CoNi [C2/m] by DFT (r2SCAN) -> optical absorption per unit volume of a small spherical particle in water between 400 and 700 nm 11 μm²/μm³, optical absorption per unit volume of a small spherical particle in water between 700 and 1350 nm 3.6 μm²/μm³
Cs2Fe(CO3)2 [C2/m] by r²SCAN+U -> n(Cs 5p) per atom summed over filled states 5.9, Cs 5p-band center vs. VBM (occupied states) -7.90 eV, n(Fe 3d) per atom summed over filled states 6.2, Fe 3d-band center vs. VBM (occupied states) -3.35 eV, n(C 2p) per atom summed over filled states 1.4, C 2p-band center vs. VBM (occupied states) -7.02 eV
La3RhAuO (lanthanum rhodium gold oxide) [P21/m] by DFT (r2SCAN) -> imaginary part of the dielectric constant due to interband transitions at 3 eV 10, imaginary part of the dielectric constant due to interband transitions at 5 eV 6.8
Fe2LaSiP [I4mm] by DFT (r2SCAN) -> n(Si 3p) per atom summed over filled states 3.0, E_F-referenced center of mass of the occupied Si 3p partial DOS -3.22 eV, n(P 3p) per atom summed over filled states 3.8, E_F-referenced center of mass of the occupied P 3p partial DOS -4.33 eV
CrAl4 intermetallic [I4/m] by DFT (r2SCAN) (remark: metallic, and in good metals electrons carry most of the heat) -> ratio of bulk modulus to shear modulus 1.86, longitudinal acoustic velocity 6.71 km/s, transverse sound velocity 3.76 km/s, mean sound velocity v_m 4.18 km/s, Debye temperature 504 K, glass limit of κ_lat 1.3 W/m-K
YAu2Zn intermetallic [R-3m] by DFT (r2SCAN) -> imaginary part of the dielectric constant due to interband transitions at 3 eV 7.1, imaginary part of the dielectric constant due to interband transitions at 5 eV 7.5
Na2NiPuO6 [P21/c] by r²SCAN+U -> electric field gradient V_zz at Na -0.73 ×10²¹ V/m², η of the EFG at Na 0.15, abs(C_Q) for Na 1.84 MHz, position of the highest-frequency peak in the sodium NQR spectrum 0.923 MHz, electric field gradient V_zz at Ni -1.86 ×10²¹ V/m², η of the EFG at Ni 0.43
Ni2HoB2C [I4/mmm] by DFT (r2SCAN) -> abs(C_Q) for B 1.24 MHz, position of the highest-frequency peak in the boron NQR spectrum 0.622 MHz, electric field gradient V_zz at C -1.71 ×10²¹ V/m², η of the EFG at C 0.00